DFT results

Calculations on Au_Si-Sn_Si in c-Si (charge 0, spin 1/2, about Cs symmetry, nucleus: Au with 3 Si at 2.36 to 2.40 Å and 1 Sn at 2.67 Å, part of the defect, 2.4 Å from the atom with the most spin) with DD-PBE0 on HSE06 geometries (remark: transition-metal guests' couplings missed their lab check; the orbital term is left out, and may be large) yield a ¹⁹⁷Au isotropic hyperfine coupling constant of -23.5 MHz and an axial hyperfine constant b of the ¹⁹⁷Au nucleus (where A∥ = a + 2b) of 17.7 MHz. Calculations on Au on Zr's site in monoclinic ZrO2 (P21/c) (charge 0, spin 1/2, about C1 symmetry, nucleus: Au with 4 O at 1.94 to 2.01 Å, part of the defect, 3.03 Å from the atom with the most spin) with HSE06 (remark: transition-metal guests' couplings missed their lab check; this charge is never the stable one) yield a ¹⁹⁷Au isotropic hyperfine coupling constant of 1.09 MHz and an axial hyperfine constant b of the ¹⁹⁷Au nucleus (where A∥ = a + 2b) of 0.45 MHz. With HSE06, we obtain for the Au_i defect in 4H-SiC (4H polytype, charge 0, spin 1/2, about C1 symmetry, nucleus: Au with 3 C at 1.98 to 2.41 Å and 4 Si at 2.15 to 2.58 Å, part of the defect, 2.15 Å from the atom with the most spin) (remark: transition-metal guests' couplings missed their lab check; this charge is never the stable one) a ¹⁹⁷Au isotropic hyperfine coupling constant of 1.03 MHz and an axial hyperfine constant b of the ¹⁹⁷Au nucleus (where A∥ = a + 2b) of 1.67 MHz.